Formula; Symmetry; System; Functional; Remark; Result
La2O2Te; I4/mmm; -; r²SCAN; another defect is cheaper; energy of the cheapest swap of two unlike atoms 12.95 eV
forsterite (Mg2SiO4); -; substitutional boron impurity at the silicon site; the study of a defect (r2SCAN, along one configuration coordinate); -; "width of the defect's emission band at half its height, at 300 K 0.89 eV; defect's Huang-Rhys factor 18.8"
Ruddlesden-Popper Fe2Sr3O6; I4/mmm, No. 139; start: r²SCAN; G0W0@r2SCAN; -; "band gap by G0W0 from r2SCAN 2.75 eV; least direct gap within one spin by G0W0 from r2SCAN 2.90 eV; splitting of the conduction edge between the spins by G0W0 from r2SCAN 0.00 eV; splitting of the valence edge between the spins by G0W0 from r2SCAN 0.00 eV"
NiMg7O8; P4/mmm, No. 123; -; r2SCAN+U; -; "density 3.99 g/cm³; energy above competing phases 1 meV/atom"